DFT results

When tetragonal Mg2SiTe4 in I-42m, No. 121 is calculated with DFT-r2SCAN, the electron effective mass m* is 0.65 m_e. When rhombohedral Zn3Mg2STe4 in R3m, No. 160 is calculated with DFT-PBEsol, the electron effective mass m* is 0.16 m_e.